Computed values

## HgCH4 (P2_1/m, #11)
r2SCAN+D4 results
theoretical density: 4.64 g/cm^3
decomposition energy ΔEd (compound minus competing phases): 265 meV/atom

## CsRbAt2 (R-3m, #166)
r²SCAN results
theoretical density: 4.53 g/cm^3
decomposition energy ΔEd (compound minus competing phases): 4 meV/atom

## LiTa3N4 (Pnnm, #58)
r²SCAN results
theoretical density: 12.48 g/cm^3
atomisation energy per atom: 6.95 eV per atom
electronic density of states at the Fermi level N(EF): 0.05 per eV per atom

## La2Mn2GeO7 (P-421m)
r²SCAN results
theoretical density: 5.48 g/cm^3
decomposition energy ΔEd (compound minus competing phases): 59 meV/atom
atomisation energy per atom: 5.86 eV per atom